Computed values

fluorite CdF2, +1.6% (001) biaxial strain | PET-OMAD-S (machine-learned potential) | strain energy per atom: 3.915 meV per atom | mean in-plane normal stress in the tension-positive convention: 2.966 GPa
hexagonal AlWC2 (space group P-6m2, No. 187) | GGA-PBEsol (remark: without LO-TO splitting) | highest optical phonon frequency at Γ: 722 cm-1